DFT results

When Ba2Bi4O9 (Cm) is calculated with the learned potential PET-MAD, the energy of the lowest-lying other structure found minus that of the crystal (machine-learning interatomic potential at its own optimised geometries) is -46 meV/atom.
When YPt4Al4 (P63/mmc) is calculated with the learned potential PET-MAD, the energy of the lowest-lying other structure found minus that of the crystal (machine-learning interatomic potential at its own optimised geometries) is 20 meV/atom.